First-principles data

Within harmonic transition-state theory on RPBE//rev-vdW-DF2, the IrF6* + Si* → IrF5* + SiF* step on the (211) surface of Ir is found to have a log10 of the forward rate constant in s⁻¹ (200 °C, per site at unit coverages) of 7.7, a log10 of the forward rate constant in s⁻¹ (300 °C, per site at unit coverages) of 8.6, a log10 of the forward rate constant in s⁻¹ (400 °C, per site at unit coverages) of 9.3 and a log10 of the backward rate constant in s⁻¹ (300 °C, per site at unit coverages) of -12.0.
Within harmonic transition-state theory on r2SCAN+rVV10//rev-vdW-DF2, the reaction SiCl* → Cl* + Si* on Sc/Si-terminated ScSi(010) (axes c < a < b) (remark: the same calculation in rev-vdW-DF2 missed its lab check on barriers; a bond is so stretched that an adsorbate may be little more than its pieces) is found to have a log10 of the forward rate constant in s⁻¹ (200 °C) of 12.4, a log10 of the forward rate constant in s⁻¹ (300 °C) of 12.4 and a log10 of the forward rate constant in s⁻¹ (400 °C) of 12.4.
the reaction acac* + HI* → Hacac* + I* on Ru(0001) (Hacac: acetylacetone (enol), acac: acetylacetonate) was studied in harmonic transition-state theory on r2SCAN+rVV10//rev-vdW-DF2 (remark: the same calculation in rev-vdW-DF2 missed its lab check on barriers; a lower minimum lies just before the saddle), where its log10 of the forward rate constant in s⁻¹ (200 °C, per site at unit coverages) equals 13.0, its log10 of the forward rate constant in s⁻¹ (300 °C, per site at unit coverages) equals 12.9 and its log10 of the forward rate constant in s⁻¹ (400 °C, per site at unit coverages) equals 12.7.
Within harmonic transition-state theory on rev-vdW-DF2, the reaction AlH(N(CH3)3)* → Al(N(CH3)3)* + H* on Al-terminated RuAl(100) (remark: this method missed its lab check on barriers) is found to have a log10 of the forward rate constant in s⁻¹ (200 °C) of 4.4, a log10 of the forward rate constant in s⁻¹ (300 °C) of 6.0, a log10 of the forward rate constant in s⁻¹ (400 °C) of 7.1 and a log10 of the backward rate constant in s⁻¹ (300 °C, per site at unit coverages) of 9.4.
BHCl2* → BCl2* + H* on Mo(111) was studied in harmonic transition-state theory on optB88-vdW//rev-vdW-DF2 (remark: the same calculation in rev-vdW-DF2 missed its lab check on barriers; further bonds break past the saddle), where its log10 of the forward rate constant in s⁻¹ (200 °C) equals 5.5, its log10 of the forward rate constant in s⁻¹ (300 °C) equals 6.8, its log10 of the forward rate constant in s⁻¹ (400 °C) equals 7.7, its log10 of the backward rate constant in s⁻¹ (300 °C, per site at unit coverages) equals 9.3 and its log10 of the reaction probability per collision from the gas (300 °C) equals 0.0.
the reaction Ti(N(CH3)2)2Cp(NH)* → Ti(HN(CH3)2)(N(CH3)2)CpN* on N/Ti-terminated TiN(100) was studied in harmonic transition-state theory on RPBE//rev-vdW-DF2 (remark: a much lower path may exist), where its log10 of the forward rate constant in s⁻¹ (200 °C) equals 10.3, its log10 of the forward rate constant in s⁻¹ (300 °C) equals 11.1, its log10 of the forward rate constant in s⁻¹ (400 °C) equals 11.7 and its log10 of the backward rate constant in s⁻¹ (300 °C) equals 13.1.
Within harmonic transition-state theory on rev-vdW-DF2, AlHCl_ads → AlH_ads + Cl_ads on aluminum-terminated Al3Ti(110) (remark: this method missed its lab check on barriers) is found to have a log10 of the forward rate constant in s⁻¹ (200 °C) of 9.7, a log10 of the forward rate constant in s⁻¹ (300 °C) of 10.3, a log10 of the forward rate constant in s⁻¹ (400 °C) of 10.7 and a log10 of the backward rate constant in s⁻¹ (300 °C, per site at unit coverages) of 12.3.
the surface dissociation step COOH* + * → CO2* + H* on Co/Si-terminated CoSi2(110) was studied in harmonic transition-state theory on optB88-vdW//rev-vdW-DF2 (remark: the same calculation in rev-vdW-DF2 missed its lab check on barriers), where its log10 of the forward rate constant in s⁻¹ (200 °C) equals 5.1, its log10 of the forward rate constant in s⁻¹ (300 °C) equals 6.5, its log10 of the forward rate constant in s⁻¹ (400 °C) equals 7.5 and its log10 of the backward rate constant in s⁻¹ (300 °C, per site at unit coverages) equals 5.4.
Within harmonic transition-state theory on r2SCAN+rVV10//rev-vdW-DF2, the surface dissociation step CH3C* + * → CH2C* + H* on Si/Ti-terminated Ti5Si3(0001) (remark: the same calculation in rev-vdW-DF2 missed its lab check on barriers; run without spin, with rev-vdW-DF2's change with spin added; the program warned about an electronic state; the barrier may be too low, as DFT didn't follow the whole path) is found to have a log10 of the forward rate constant in s⁻¹ (200 °C) of 5.3, a log10 of the forward rate constant in s⁻¹ (300 °C) of 6.6, a log10 of the forward rate constant in s⁻¹ (400 °C) of 7.6 and a log10 of the backward rate constant in s⁻¹ (300 °C, per site at unit coverages) of -1.4.
Within harmonic transition-state theory on optB88-vdW//rev-vdW-DF2, the surface dissociation step CH3NC(CH3)NCH2* + * → CH3NC(CH3)NCH* + H* on Al/Rh-terminated RhAl(110) (remark: the same calculation in rev-vdW-DF2 missed its lab check on barriers) is found to have a log10 of the forward rate constant in s⁻¹ (200 °C) of 5.9, a log10 of the forward rate constant in s⁻¹ (300 °C) of 7.2, a log10 of the forward rate constant in s⁻¹ (400 °C) of 8.1, a log10 of the backward rate constant in s⁻¹ (300 °C, per site at unit coverages) of 7.6 and a log10 of the reaction probability per collision from the gas (300 °C) of 0.0.
Within harmonic transition-state theory on r2SCAN+rVV10//rev-vdW-DF2, CH3C(C)CH(ads) → CH3CC(ads) + CH(ads) on mixed-terminated (Al/Ni) NiAl(110) (remark: the same calculation in rev-vdW-DF2 missed its lab check on barriers) is found to have a log10 of the forward rate constant in s⁻¹ (200 °C) of 1.9, a log10 of the forward rate constant in s⁻¹ (300 °C) of 3.9, a log10 of the forward rate constant in s⁻¹ (400 °C) of 5.3 and a log10 of the backward rate constant in s⁻¹ (300 °C, per site at unit coverages) of 3.5.
Within harmonic transition-state theory on rev-vdW-DF2, SiHF2* → SiF2* + H* on Rh(111) (remark: this method missed its lab check on barriers; the saddle is mainly another motion than the bond's breaking) is found to have a log10 of the forward rate constant in s⁻¹ (200 °C) of 12.1, a log10 of the forward rate constant in s⁻¹ (300 °C) of 12.1, a log10 of the forward rate constant in s⁻¹ (400 °C) of 12.1 and a log10 of the backward rate constant in s⁻¹ (300 °C, per site at unit coverages) of 3.1.
Within harmonic transition-state theory on rev-vdW-DF2, the reaction SiH3F* → SiH3* + F* on Si-terminated NiSi2(111) (remark: this method missed its lab check on barriers) is found to have a log10 of the forward rate constant in s⁻¹ (200 °C) of 2.5, a log10 of the forward rate constant in s⁻¹ (300 °C) of 4.1, a log10 of the forward rate constant in s⁻¹ (400 °C) of 5.3, a log10 of the backward rate constant in s⁻¹ (300 °C, per site at unit coverages) of -2.7 and a log10 of the reaction probability per collision from the gas (300 °C) of -8.8.
Within harmonic transition-state theory on r2SCAN+rVV10//rev-vdW-DF2, the reaction ring-C6* → chain-C6* on Si-terminated Mo3Si(110) (chain-C6: a chain of bare carbon atoms, ring-C6: a ring of bare carbon atoms) (remark: the same calculation in rev-vdW-DF2 missed its lab check on barriers) is found to have a log10 of the forward rate constant in s⁻¹ (200 °C) of 6.2, a log10 of the forward rate constant in s⁻¹ (300 °C) of 7.5, a log10 of the forward rate constant in s⁻¹ (400 °C) of 8.4 and a log10 of the backward rate constant in s⁻¹ (300 °C) of -1.9.
the reaction CH3* → CH2* + H* on Ni-terminated δ-Ni2Si(100) (axes b < a < c) was studied in harmonic transition-state theory on rev-vdW-DF2 (remark: this method missed its lab check on barriers; the saddle has no imaginary mode on a rigid slab), where its log10 of the forward rate constant in s⁻¹ (200 °C) equals 6.5, its log10 of the forward rate constant in s⁻¹ (300 °C) equals 7.7, its log10 of the forward rate constant in s⁻¹ (400 °C) equals 8.5 and its log10 of the backward rate constant in s⁻¹ (300 °C, per site at unit coverages) equals 10.8.
the dissociation step *Si(CH3)2 → *SiCH3 + *CH3 on the (111) facet of Cu was studied in harmonic transition-state theory on r2SCAN+rVV10//rev-vdW-DF2 (remark: the same calculation in rev-vdW-DF2 missed its lab check on barriers), where its log10 of the forward rate constant in s⁻¹ (200 °C) equals 1.9, its log10 of the forward rate constant in s⁻¹ (300 °C) equals 3.7, its log10 of the forward rate constant in s⁻¹ (400 °C) equals 4.9 and its log10 of the backward rate constant in s⁻¹ (300 °C, per site at unit coverages) equals 7.9.
CH2OH* → CH2* + OH* on TaN(10-11) (ε phase, N-term.) was studied in harmonic transition-state theory on RPBE//rev-vdW-DF2, where its log10 of the forward rate constant in s⁻¹ (200 °C) equals 9.3, its log10 of the forward rate constant in s⁻¹ (300 °C) equals 10.0, its log10 of the forward rate constant in s⁻¹ (400 °C) equals 10.5 and its log10 of the backward rate constant in s⁻¹ (300 °C, per site at unit coverages) equals -8.8.
the Al(CH3)2Cl* + TiCl4* ⟶ Al(CH3)2Cl2* + TiCl3* step at the Al-terminated γ-TiAl (110) slab was studied in harmonic transition-state theory on r2SCAN+rVV10//rev-vdW-DF2 (remark: the same calculation in rev-vdW-DF2 missed its lab check on barriers; the energy of spin polarization is rev-vdW-DF2's; only an estimate, as no saddle converged; the slab's lower magnetic state isn't used), where its log10 of the forward rate constant in s⁻¹ (200 °C, per site at unit coverages) equals 1.2, its log10 of the forward rate constant in s⁻¹ (300 °C, per site at unit coverages) equals 3.3, its log10 of the forward rate constant in s⁻¹ (400 °C, per site at unit coverages) equals 4.8 and its log10 of the backward rate constant in s⁻¹ (300 °C, per site at unit coverages) equals 7.5.
Within harmonic transition-state theory on r2SCAN+rVV10//rev-vdW-DF2, SiClF_ads → SiCl_ads + F_ads on silicon-terminated TaSi2(10-12) (remark: the same calculation in rev-vdW-DF2 missed its lab check on barriers; the surface itself rearranges) is found to have a log10 of the forward rate constant in s⁻¹ (200 °C) of 8.0, a log10 of the forward rate constant in s⁻¹ (300 °C) of 8.7, a log10 of the forward rate constant in s⁻¹ (400 °C) of 9.2 and a log10 of the backward rate constant in s⁻¹ (300 °C, per site at unit coverages) of 6.5.
Within harmonic transition-state theory on RPBE//rev-vdW-DF2, CH3CH2CH2CH2* → CH3CH2CH2CH* + H* on Co(0001) is found to have a log10 of the forward rate constant in s⁻¹ (200 °C) of 8.5, a log10 of the forward rate constant in s⁻¹ (300 °C) of 9.3, a log10 of the forward rate constant in s⁻¹ (400 °C) of 10.0 and a log10 of the backward rate constant in s⁻¹ (300 °C, per site at unit coverages) of 7.4.
Within harmonic transition-state theory on optB88-vdW//rev-vdW-DF2, loss of one O atom from adsorbed CFCCHC(CF2)O to the surface, forming CF2CCHCCF* and O*, on Al-terminated CuAl2(001) (θ phase) (remark: the same calculation in rev-vdW-DF2 missed its lab check on barriers) is found to have a log10 of the forward rate constant in s⁻¹ (200 °C) of 2.9, a log10 of the forward rate constant in s⁻¹ (300 °C) of 4.8, a log10 of the forward rate constant in s⁻¹ (400 °C) of 6.2 and a log10 of the backward rate constant in s⁻¹ (300 °C, per site at unit coverages) of -7.0.
SiH3Cl(ads) → SiH3(ads) + Cl(ads) on tetragonal MoSi2(110) (Mo/Si termination) was studied in harmonic transition-state theory on rev-vdW-DF2 (remark: this method missed its lab check on barriers; it probably has a faster way to split), where its log10 of the forward rate constant in s⁻¹ (200 °C) equals 11.6, its log10 of the forward rate constant in s⁻¹ (300 °C) equals 11.8, its log10 of the forward rate constant in s⁻¹ (400 °C) equals 11.9, its log10 of the backward rate constant in s⁻¹ (300 °C, per site at unit coverages) equals 10.5 and its log10 of the reaction probability per collision from the gas (300 °C) equals 0.0.